Within rev-vdW-DF2, bond cleavage in adsorbed AlH2(N(CH3)2) yielding the adsorbates AlH2 and N(CH3)2 on aluminum-terminated Al3Ta(110) (remark: this method missed its lab check) is found to have an activation barrier from the adsorbed reactant of 0.98 eV and an energy of the transition state relative to the gas-phase reactant of -1.48 eV. Within RPBE//rev-vdW-DF2, the reaction Al(CH3)2* → Al(CH3)* + CH3* on Ru(10-15) is found to have an activation barrier from the adsorbed reactant of 0.02 eV. the reaction cyclo[CH(CH3)CH2CH2CH2CH2CH2]* → cyclo[C(CH3)CH2CH2CH2CH2CH2]* + H* on Mo(110) was studied in RPBE//rev-vdW-DF2 (remark: the reactant is unbound in this method, so this means little), where its activation barrier from the adsorbed reactant equals 1.32 eV. the reaction Mo((CH3)3CN)2(N(CH3)2)N* → Mo((CH3)3CN)2(N(CH3)2)* + N* on Mo/N-terminated β-Mo2N(001) was studied in RPBE//rev-vdW-DF2 (remark: the program warned about an electronic state), where its activation barrier from the adsorbed reactant equals 0.82 eV. the reaction Al(CH3CH(CH2)CH3)Cl2* → AlCl2* + CH3CH(CH2)CH3* on Al-terminated RuAl(100) was studied in optB88-vdW//rev-vdW-DF2 (remark: the same calculation in rev-vdW-DF2 missed its lab check), where its activation barrier from the adsorbed reactant equals 1.14 eV and its energy of the transition state relative to the gas-phase reactant equals -1.31 eV. Within RPBE//rev-vdW-DF2, *CH2CH → *C2H2 + *H on the Ni/Si-terminated NiSi(111) facet is found to have an activation barrier from the adsorbed reactant of 1.49 eV. the reaction Rh(cyclo[CCHCHCHCH])* → Rh* + cyclo[CCHCHCHCH]* on Rh(111) was studied in RPBE//rev-vdW-DF2, where its activation barrier from the adsorbed reactant equals 0.88 eV. Within r²SCAN+rVV10//rev-vdW-DF2, the elementary step Si3H8* → SiH3SiH2SiH2* + H* on the Si-terminated (210) surface of TiSi (cell with b < c < a) (remark: the same calculation in rev-vdW-DF2 missed its lab check; an adsorbate has partly split; it probably has a faster way to split) is found to have an activation barrier from the adsorbed reactant of 0.17 eV. Within r²SCAN+rVV10//rev-vdW-DF2, the reaction Al(CH3)(Cp)* → Al(Cp)* + CH3* on Al/Ni-terminated NiAl(110) (remark: the same calculation in rev-vdW-DF2 missed its lab check) is found to have an activation barrier from the adsorbed reactant of 0.26 eV. Within RPBE//rev-vdW-DF2, H atom transfer from adsorbed SiHCl3 to the Si-terminated CoSi2(111) surface, leaving SiCl3* (remark: the reactant is unbound in this method, so this means little) is found to have an activation barrier from the adsorbed reactant of 0.72 eV. the reaction Ti(NH2)(HI)I* → Ti(NH2)I* + HI* on N/Ti-terminated TiN(100) was studied in rev-vdW-DF2 (remark: this method missed its lab check; the top lies below the separated reactants or products), where its activation barrier from the adsorbed reactant equals 0.12 eV. Within rev-vdW-DF2, SiF2I(ads) → SiFI(ads) + F(ads) on hexagonal MoSi2(10-11) (Si termination) (remark: this method missed its lab check) is found to have an activation barrier from the adsorbed reactant of 0.26 eV. Within optB88-vdW//rev-vdW-DF2, chlorine loss from Al(CH3CH(CH2)CH3)2Cl* to give Al(CH3CH(CH2)CH3)2* and Cl* on aluminum-terminated θ-CuAl2(001) (remark: the same calculation in rev-vdW-DF2 missed its lab check) is found to have an activation barrier from the adsorbed reactant of 0.29 eV and an energy of the transition state relative to the gas-phase reactant of -1.46 eV. Within optB88-vdW//rev-vdW-DF2, the dissociation of Ni(CH3C(O)CHC(CH2)O)* into Ni* and CH3C(O)CHC(CH2)O* on Si-terminated NiSi2(111) (remark: the same calculation in rev-vdW-DF2 missed its lab check; the saddle has no imaginary mode on a rigid slab; the surface itself rearranges; the barrier may be too low, as DFT didn't follow the whole path; an earlier saddle may be higher) is found to have an activation barrier from the adsorbed reactant of 0.90 eV. Within r²SCAN+rVV10//rev-vdW-DF2, the reaction Ta((CH3)3CN)(N(CH3)2)(NH2)* → Ta((CH3)3CN)(NH2)* + N(CH3)2* on N-terminated ε-TaN(10-11) (remark: the same calculation in rev-vdW-DF2 missed its lab check) is found to have an activation barrier from the adsorbed reactant of 0.99 eV. AlH(CH3)* → AlH* + CH3* on Al/Rh-terminated RhAl(110) was studied in r²SCAN+rVV10//rev-vdW-DF2 (remark: the same calculation in rev-vdW-DF2 missed its lab check; a bond is so stretched that an adsorbate may be little more than its pieces; the barrier may be far too high, as the path may not begin at the reactant's lowest pose), where its activation barrier from the adsorbed reactant equals 1.47 eV.